Calculated properties

- argutite (GeO₂), molybdenum replacing germanium, site fraction 1/8: LDA (remark: doubtful: it includes the strain energy of another functional's geometry) substitution energy 0.43 eV
- Ca₃Sn₂O₇ in Cmc2₁, No. 36, nitrogen replacing oxygen (next to 2 Ca and 2 Sn), site fraction 1/14: r²SCAN substitution energy 5.09 eV
- Sr₅Bi₃ in P6₃/mcm, No. 193, barium replacing strontium (3-fold site), site fraction 1/20: PBEsol substitution energy 0.02 eV
- MgLaNO in Pmc2₁, No. 26, aluminum replacing magnesium, site fraction 1/8: PBEsol substitution energy -0.38 eV
- NbO in Pm-3m, Al substituting for Nb, 1 in 12: HSE06 substitution energy 0.89 eV
- InP, boron replacing indium, site fraction 1/16: r2SCAN+rVV10 substitution energy 1.41 eV
- 4M-YSeF, iodine replacing selenium (site 4 of 4), site fraction 1/16: HSE06 (remark: doubtful: it includes the strain energy of another functional's geometry) substitution energy 2.25 eV
- CaMg14Hf in P-6m2, Li substituting for Mg (next to 2 Ca and 10 Mg), 1 in 28: optPBE-vdW (remark: doubtful: it includes the strain energy of another functional's geometry) substitution energy -0.02 eV
- Ru₆CoAg in P4/mmm, No. 123, gold replacing silver, site fraction 1/4: LDA (remark: doubtful: it includes the strain energy of another functional's geometry) substitution energy -0.68 eV
- Ni6AuIn4Bi in P-6m2, Sn substituting for In (site 2 of 3), 1 in 12: r²SCAN substitution energy 0.02 eV
- LuSbI₆ in C2, No. 5, bromine replacing iodine (site 3 of 3), site fraction 1/24: OFR2 (remark: doubtful: it includes the strain energy of another functional's geometry) substitution energy -0.46 eV
- rock-salt MnN in Fm-3m, F substituting for N, 1 in 16: HSE06 (remark: not the ground state) substitution energy -3.31 eV
- MoSi2-type Ti₂Pd in I4/mmm, No. 139, rhenium replacing palladium, site fraction 1/9: HSE06 substitution energy 0.56 eV
- Au4Ga3Sb3 in P3m1, Zn substituting for Au (site 3 of 4), 1 in 12: MACE-MPA-0 (machine-learned potential) substitution energy 0.45 eV
- Sr₃Pd₄Bi₂Sb₂ in P3̄m1, No. 164, indium replacing bismuth, site fraction 1/8: HSE06 substitution energy -0.39 eV
- Nb2AsP in C2, Mo substituting for Nb (site 5 of 5), 1 in 16: rev-vdW-DF2 (remark: doubtful: it includes the strain energy of another functional's geometry) substitution energy 0.98 eV